ordered MoSi0.5Ge0.5 (Pmmm, no. 47) by DFT-PBEsol -> bulk modulus 202 GPa
CoAl5 (P4/mmm) by DFT-PBEsol -> bulk modulus 103 GPa
Zr3Ti3AgIn (R3, no. 146) by SevenNet-l3i5 (machine-learned potential) -> bulk modulus 98 GPa
SrAgPdGe2 (I-4m2) by DFT-PBEsol -> bulk modulus 83 GPa
ZrPd (P4/nmm, no. 129) by EAM (force field) (remark: doubtful: it relaxed to a cell whose proportions differ from the given one's by over 8%) -> bulk modulus 142 GPa
LaTi3 (Cmmm) by DFT-PBEsol -> bulk modulus 78 GPa
Mo2RhNi (Pmmm, no. 47) by MACE-MPA-0 (machine-learned potential) -> bulk modulus 256 GPa
LaInSe3 (Pnma, no. 62) by DFT-PBEsol -> bulk modulus 57 GPa
K2VBr3F (Immm) by PET-OMat-S (machine-learned potential) (remark: not the ground state) -> bulk modulus 24 GPa
Cd4Zn2Se2Te3S (P1, no. 1) by Stillinger-Weber (force field) -> bulk modulus 55 GPa
ordered P2Se0.75S0.25 (P1, no. 1) by rVV10 -> bulk modulus 24 GPa
Gd3ScO (Pm-3m) by AM05+U (remark: not the ground state) -> bulk modulus 68 GPa
Li2SrSnTe2Se2 (Fmm2, no. 42) by DFT-PBEsol -> bulk modulus 26 GPa
Co2NiAl3 (C2/m, no. 12) by BEEF-vdW -> bulk modulus 154 GPa
MnCo4InGa2 (Pmmm, no. 47) by SevenNet-l3i5 (machine-learned potential) (remark: doubtful: it relaxed to a cell whose proportions differ from the given one's by over 8%) -> bulk modulus 172 GPa
InGa2Al2N5 (Imm2, no. 44) by DFT-PBEsol -> bulk modulus 181 GPa
zinc silicon nitride (I-42d, no. 122) by PET-OMAD-S (machine-learned potential) -> bulk modulus 202 GPa
RuGe2 (C2/m, no. 12) by PET-MAD-S 1.6 (machine-learned potential) -> bulk modulus 137 GPa
TiNbGe (P4/nmm, no. 129) by DFT-PBEsol -> bulk modulus 170 GPa
CsRbIn2I6 (Cm) by DFT-PBEsol -> bulk modulus 4 GPa
Hf2SbS (R3m, no. 160) by DFT-PBEsol -> bulk modulus 130 GPa
TiTe4 (P4/mcc, no. 124) by DFT-PBEsol -> bulk modulus 37 GPa
NaBaAlH6 (F-43m, no. 216) by DFT-PBEsol -> bulk modulus 34 GPa
K2Ba2BiSb (P-4m2, no. 115), periodic 1/1 multilayer by PET-MAD-S 1.6 (machine-learned potential) -> bulk modulus 19 GPa
Zr3SiSe (Cmcm) by DFT-PBEsol -> bulk modulus 126 GPa
Ba4BiP3O10 (P1, no. 1) by DFT-PBEsol -> bulk modulus 56 GPa
magnesium metasilicate (C2/m, no. 12) by rigid-ion Morse (force field) -> bulk modulus 145 GPa; vs measured: MgSiO3 (ilmenite): bulk modulus = 212 GPa (isothermal)
SrSn5 (P6/mmm) by PET-OMAD-S (machine-learned potential) -> bulk modulus 42 GPa
HfTi2Ir9 (P-3m1, no. 164) by PET-OMAD-S (machine-learned potential) -> bulk modulus 281 GPa
NbAsP (C2/m, no. 12) by DFT-PBEsol -> bulk modulus 149 GPa
LiZn2GaS4 (I-42m, no. 121) by SevenNet-l3i5 (machine-learned potential) -> bulk modulus 56 GPa
TiRuIrGa (F-43m, no. 216) by PET-OMAD-S (machine-learned potential) -> bulk modulus 226 GPa